Calculated properties

formula  space group  case  functional  remark  result
amorphous In2O3 (a-In2O3)  -  O atom (bonded to 4 In; 3.11 Å from the defect) at two interstitial H from a split H2 (charge 0; as one H on metal and a hydroxyl; the metals nearest to either H are In at 1.7 Å, In at 2.7 Å, In at 2.8 Å, In at 2.9 Å and In at 3.2 Å)  r²SCAN  such values missed their lab check; a learned potential made the glass; includes a lasting rearrangement of the glass  oxygen-17 quadrupolar coupling C_Q 2.77 MHz; electric-field-gradient (EFG) asymmetry η 0.09
amorphous mixed oxide of indium, gallium and zinc in the atomic proportions 2:1:2  -  O atom (bonded to 1 In, 2 Ga and 1 Zn; 3.52 Å from the defect) at interstitial H (charge +1; as a hydroxyl; nearest metals Ga at 2.4 Å, Zn at 2.4 Å, Ga at 2.9 Å, Zn at 3.0 Å and In at 3.3 Å)  r²SCAN  such values missed their lab check; a learned potential made the glass; the sign means little, as η is near 1  oxygen-17 quadrupolar coupling C_Q -1.90 MHz; electric-field-gradient (EFG) asymmetry η 0.96
monoclinic hafnium dioxide  No. 14  magnesium-for-hafnium substitution next to a scandium-for-hafnium substitution, charge 0, spin 1/2, about C1 symmetry, nucleus: Mg with 7 O at 2.00 to 2.44 Å, part of the defect, 2.44 Å from the atom with the most spin  HSE06  the isotropic part lacks core polarization  isotropic HFCC of magnesium-25 0.97 MHz; anisotropic ²⁵Mg hyperfine coupling constant b (A∥ = a + 2b) -0.25 MHz
gaseous ReO2Br  -  name: bromodioxorhenium  binary-encounter-Bethe (BEB) theory on G0W0 levels//ωB97X-D3(BJ)  not checked against measurements  10 eV total electron ionisation (EI) cross-section 0.0544 Å²; 12 eV total electron ionisation (EI) cross-section 0.310 Å²; 15 eV total electron ionisation (EI) cross-section 1.48 Å²; 20 eV total electron ionisation (EI) cross-section 4.13 Å²; 30 eV total electron ionisation (EI) cross-section 7.65 Å²; 50 eV total electron ionisation (EI) cross-section 10.6 Å²
clean anatase TiO2(101) surface  -  surface Ti atom (bonded to 5 O and H; 0.9 Å below the adsorbate-free surface's top heavy atom) beside intact adsorbed trisilylamine, at a coverage of 0.86/nm²  r2SCAN on r2SCAN+rVV10 geometries  at best metastable, as a reacted form is lower; less sure, as electrons probably drifted into a level that the hole pulls down  Bader charge on Ti in the core-hole state, including the charge of the hole 2.05 e
amorphous mixed oxide of indium, gallium and zinc in the atomic proportions 2:3:1  -  Ga atom (bonded to 4 O; 3.43 Å from the defect) at an O vacancy holding two H (charge +2; as one H on metal and a hydroxyl; the missing O was bonded to 1 In, 2 Ga and 1 Zn; nearest metals Ga at 1.8 Å, Ga at 2.3 Å, In at 2.4 Å, Zn at 2.8 Å and Ga at 3.4 Å)  LAK on r2SCAN geometries  such values missed their lab check; a learned potential made the glass  ⁷¹Ga quadrupolar coupling constant C_Q -12.7 MHz
amorphous In-Zn oxide (In:Zn = 2:1)  -  O atom (bonded to 1 In and 2 Zn; to 3 In and 1 Zn without the defect; 3.70 Å from the defect) at an O vacancy (charge +2; the missing O was bonded to 1 In and 3 Zn; nearest metals Zn at 1.9 Å, Zn at 2.3 Å, Zn at 2.4 Å, In at 2.5 Å and In at 3.3 Å)  r²SCAN  such values missed their lab check; a learned potential made the glass  oxygen-17 quadrupolar coupling C_Q 4.73 MHz; electric-field-gradient (EFG) asymmetry η 0.48
the reaction SiH3CH3* → CH3* + SiH3* on Si-terminated MnP-type RhSi(011) (axes b < a < c) precovered with 8.8 Cl per nm²  -  1.58 nm² cell  harmonic transition-state theory on optB88-vdW//rev-vdW-DF2  the same calculation in rev-vdW-DF2 missed its lab check on clean surfaces' barriers; the saddle has no imaginary mode on a rigid slab  common logarithm of the rate constant of the back reaction in s⁻¹ per site, at 300 °C and unit coverages 2.1; common logarithm of the reaction probability per surface collision from the gas phase at 300 °C, layer blocking not included -11.0